Simulation summary

Compound, Symmetry, System, Functional, Electronic density of states near the Fermi level (within about 0.2 eV) [states/eV per atom]
Sc2FeAlC, P4/mmm, at 9 GPa, MVS, 0.465
Ti2N2Se, P63/mmc, on the lattice of Hf2N2Se, SCAN, 0.161